Compound & Space group & Method & Computed direct band gap [eV] \\
\hline
LaPdBi & F-43m & r²SCAN0 & 1.69 \\